| formula | case | theory | electron affinity χ [eV] |
|---|---|---|---|
| antimony selenide | two-dimensional (2D) nanosheet, in the unit cell of Sb$_2$S$_3$ | LAK | 3.90 |